Simulation summary

Calculations on the transition state of the gas-phase ligand exchange BBr3 + SiCl(CH3)3 → BBr2Cl + SiBr(CH3)3 (singlet path) with ωB97X-D3(BJ) yield a B···Br separation in the bond undergoing cleavage of 2.05 angstrom, a B-Br Mayer bond order (breaking bond) of 0.92, a Si···Cl separation in the bond undergoing cleavage of 2.53 angstrom, a Si-Cl Mayer bond order (breaking bond) of 0.47, a distance between the B and Cl atoms of the bond being made of 1.89 angstrom and a Mayer bond order between the bond-forming B and Cl atoms of 0.91.